Calculated properties

| Crystal | Case | Functional | Remark | Electron-impact TICS at 8 eV [Å²] | Electron-impact TICS at 10 eV [Å²] | Electron-impact TICS at 12 eV [Å²] | Electron-impact TICS at 15 eV [Å²] | Electron-impact TICS at 20 eV [Å²] | Electron-impact TICS at 30 eV [Å²] |
|---|---|---|---|---|---|---|---|---|---|
| gaseous SiMe3(Me-amd) | name: (N,N'-dimethylacetamidinato)trimethylsilane | binary-encounter-Bethe (BEB) theory on Hartree-Fock orbitals with an ωB97M-V threshold | not checked against measurements | 0.0364 | 0.434 | 1.11 | 3.01 | 8.69 | 17.2 |
| gaseous Ru(dmpd)2 | name: bis(2,4-dimethylpentadienyl)ruthenium | binary-encounter-Bethe (BEB) theory on Hartree-Fock orbitals with an ωB97M-V threshold | not checked against measurements; Hartree-Fock's electronic state may differ from DFT's | 0.283 | 1.26 | 3.14 | 6.65 | 14.8 | 27.1 |
| gaseous Sn(tBu)(NMe2) | name: (tert-butyl)(dimethylamido)tin | binary-encounter-Bethe (BEB) theory on Hartree-Fock orbitals with an ωB97M-V threshold | not checked against measurements | 0.197 | 1.04 | 2.11 | 4.20 | 9.14 | 16.3 |
| gaseous AlMe(SMe) | name: (methanethiolato)(methyl)aluminium | binary-encounter-Bethe (BEB) theory on Hartree-Fock orbitals with an ωB97M-V threshold | not checked against measurements | 0.196 | 0.739 | 1.70 | 3.38 | 6.55 | 10.5 |
| gaseous Mo(CO)3(NH3) | name: amminetricarbonylmolybdenum | binary-encounter-Bethe (BEB) theory on Hartree-Fock orbitals with an ωB97M-V threshold | not checked against measurements; Hartree-Fock's electronic state may differ from DFT's | 0.305 | 1.52 | 2.63 | 3.97 | 6.89 | 11.9 |
| gaseous Zr(OH)2 | name: dihydroxozirconium | binary-encounter-Bethe (BEB) theory on Hartree-Fock orbitals with an ωB97M-V threshold | not checked against measurements; its ionization threshold is unsure; Hartree-Fock's electronic state may differ from DFT's; a ground state's spin is unsure | 0.545 | 1.28 | 1.89 | 2.88 | 4.56 | 6.72 |
| gaseous Mo(cod)(CO)3 | name: tricarbonyl(1,5-cyclooctadiene)molybdenum | binary-encounter-Bethe (BEB) theory on Hartree-Fock orbitals with an ωB97M-V threshold | not checked against measurements; Hartree-Fock's electronic state may differ from DFT's | 0.273 | 1.48 | 2.89 | 5.28 | 11.0 | 20.8 |
| gaseous Fe(CO)4 | name: tetracarbonyliron | binary-encounter-Bethe (BEB) theory on Hartree-Fock orbitals with an ωB97M-V threshold | not checked against measurements; Hartree-Fock's electronic state may differ from DFT's; a ground state's spin is unsure | 0.0155 | 0.335 | 0.677 | 1.18 | 2.59 | 6.41 |